Simulation summary

Ti2VSn2S10 [C2/m, No. 12], two-dimensional (2D) nanosheet, 2 layers thick | r2SCAN+D3(BJ) | cleavage energy 0.4 J m-2
ScGeSe3 [Cmc21], sheet, 1 layer | rVV10 | cleavage energy 0.4 J m-2